Simulation summary

| crystal | symmetry | case | theory | remark | result |
|---|---|---|---|---|---|
| monoclinic ZrO2 | P21/c, monoclinic | complex of an Y-on-Zr substitution and a F-on-O substitution, charge -1, spin 1/2, on the O site with 3 Zr at a mean 2.09 Å, about C1 symmetry, nucleus: Zr with 7 O at 2.06 to 2.25 Å, 3.4 Å from the atom with the most spin | HSE | not checked against measurements | ⁹¹Zr quadrupole coupling constant C_Q -26.3 MHz; asymmetry of the EFG tensor 0.64 |
| HfZrO4 | Pc | Al on Zr's site next to Al on Zr's site, polar orthorhombic phase, Hf and Zr in alternate (001) planes, charge -1, spin 1/2, about C1 symmetry, nucleus: Zr with 7 O at 2.04 to 2.32 Å, 3.55 Å from the atom with the most spin | r²SCAN on HSE06 geometries | this charge is never the stable one | ⁹¹Zr quadrupole coupling constant C_Q -20.4 MHz; spin density integrated over the atom's Voronoi cell 0.001 electrons |
| ZrSiO4 | I41/amd | La on Zr's site next to a vacancy of O, charge +2, spin 1/2, about C1 symmetry, nucleus: Zr with 8 O at 2.05 to 2.31 Å, 2.12 Å from the atom with the most spin | r²SCAN on HSE06 geometries | the defect's images may have set the spin's place | ⁹¹Zr quadrupole coupling constant C_Q -23.1 MHz; spin density integrated over the atom's Voronoi cell -0.012 electrons |
| cubic Y2O3 | Ia-3, cubic | complex of a Zr-on-Y substitution and a Zr-on-Y substitution, charge -1, spin 1/2, on the Y site with 6 O at a mean 2.28 Å and the Y site with 6 O at a mean 2.28 Å, about C1 symmetry, nucleus: Zr with 6 O at 2.16 to 2.26 Å, part of the defect and with the most spin | PBEsol on HSE06 geometries | not checked against measurements | ⁹¹Zr quadrupole coupling constant C_Q -33.3 MHz |
| α-Al2O3 | R-3c, rhombohedral | complex of a Zr-on-Al substitution and a La-on-Al substitution, charge 0, spin 1/2, about C3 symmetry, nucleus: Zr with 6 O at 2.08 to 2.13 Å, part of the defect and with the most spin | PBEsol on HSE06 geometries | not checked against measurements | ⁹¹Zr quadrupole coupling constant C_Q 9.17 MHz |
| hexagonal La2O3 | P-3m1, trigonal | complex of a missing O atom and a Zr-on-La substitution, charge +2, spin 1/2, on the O site with 4 La at a mean 2.39 Å, about C3v symmetry, nucleus: Zr with 6 O at 2.14 to 2.18 Å, part of the defect, 4.04 Å from the atom with the most spin | HSE | not checked against measurements | ⁹¹Zr quadrupole coupling constant C_Q -36.7 MHz; asymmetry of the EFG tensor 0.00 |
| HfO2 | Pca21 | Si on Hf's site next to Zr on Hf's site, charge +1, spin 1/2, about C1 symmetry, nucleus: Zr with 7 O at 2.00 to 2.71 Å, part of the defect, 2.71 Å from the atom with the most spin | r²SCAN on HSE06 geometries | the electron may be partly the host's own | ⁹¹Zr quadrupole coupling constant C_Q -48.8 MHz; spin density integrated over the atom's Voronoi cell -0.003 electrons |